Computed values

Formula & Symmetry & Theory & Static k value & expt. \\
\hline
K3As4OBr2Cl4F7 & P1 & DFT-HSE06 & 9.8 & - \\
macedonite (PbTiO₃) & - & DFT-HSE06 & 30.0 & static permittivity = 200 (ceramic, approximate) \\